First-principles data

1. potassium magnesium telluride K$_{2}$MgTe$_{2}$ in Cmc2$_{1}$: r2SCAN+rVV10 average volume per atom 36.7 Å³/atom
2. Ti$_{6}$Si$_{2}$C in P$\bar{6}$2m: GGA-PBEsol phonon-limited resistivity along the most conductive direction at 300 K 8.30 μΩ cm, electrical resistivity anisotropy ratio (max/min) 6.46, resistivity due to phonon scattering at 77 K, calculated with Ziman's formula 1.32 μΩ cm, relative temperature coefficient of the electron-phonon resistivity, d(ln ρ)/dT, at 300 K 0.426 % per K, Drude relaxation time at 300 K 29.7 fs, ħω_p (PBEsol) 2.94 eV
3. calcium niobium oxide CaNb$_{4}$O$_{8}$ in Cm: r2SCAN, from the Fermi surface direction-averaged plasma frequency 1.65 eV
4. 2H-WTe$_{2}$, temperature: 600, bands: hse06, doping: 19: Boltzmann transport at a constant relaxation time (r2SCAN's bands fitted to HSE06's, with spin-orbit coupling) thermoelectric power from the band structure alone for 10¹⁹ electrons/cm³ at 600 K -486 μV/K, electron conductivity effective mass at 600 K and a carrier concentration of 10¹⁹ cm⁻³ 0.51 m_e, Fermi surface complexity factor at an electron concentration of 10¹⁹ cm⁻³ and 600 K 8.8, n-type PF_max (600 K, τ = 10 fs) 67.1 μW/(cm K²), peak thermoelectric power factor (PF) for electrons along the most favorable axis at 600 K with a constant relaxation time of 10 fs 88.2 μW/(cm K²), n-type power factor anisotropy at 600 K (best-axis peak over worst-axis value at the same doping) 3.5
5. ordered AgMg$_{2.5}$Cd$_{1.5}$I$_{9}$(20$\bar{1}$) in C2: r2SCAN+rVV10 (remark: perhaps lowered by a distortion) surface formation energy 0.19 J m-2
6. lithium tantalum oxide LiTa$_{3}$O$_{8}$ in C2/c: HSE06 lattice thermal conductivity along the most conductive direction at 300 K from the Boltzmann transport equation with HSE06 3.36 W/m·K
7. NbV3O10 in P21: r2SCAN+U rigidity modulus 36 GPa, Young's modulus (Y) 78 GPa
8. titanium tantalum niobium carbide TiTa$_{10}$Nb$_{3}$C$_{7}$ in P3m1: r2SCAN, intrinsic part, bands filled at 300 K σ$_{SH}$ (r2SCAN) -1173 ħ/e S/cm
9. Be$_{2}$SiS$_{4}$ in P2$_{1}$: HSE06 calculated min. direct gap 3.84 eV
10. calcium telluride CaTe in Pm$\bar{3}$m: r2SCAN+rVV10 ρ$_{calc}$ 4.70 g cm⁻³, energy relative to competing phases 348 meV/atom, E$_{coh}$ 3.94 eV/atom; vs expt.: CaTe (B1, Fm-3m): density = 4.33 g/cm³; CaTe (Fm-3m): cohesive energy = 3.43 eV per atom (heats of formation)
11. Sc2NbN3 in P-3m1: r²SCAN formation energy per atom -1.90 eV/atom
12. ScGeO in P4/nmm, spin-orbit: if heavy: r²SCAN 300 K resistivity of 8-nm-wide square nanowires from r2SCAN, corrected for spin-orbit interaction where applicable 18.5 μΩ cm
13. Fe7Ga5Al19 in R-3: r²SCAN r2SCAN electronic dielectric constant 34.96
14. Cs$_{3}$SrBiZrTe$_{3}$ in P2$_{1}$: r²SCAN rigidity modulus 5 GPa, Young's modulus (Y) 14 GPa
15. Ba2C3 in C2/m: r2SCAN+rVV10 average volume per atom 20.3 Å³/atom
16. rhenium beryllium boride Re$_{2}$BeB$_{3}$ in P3m1: r²SCAN average volume per atom 9.5 Å³/atom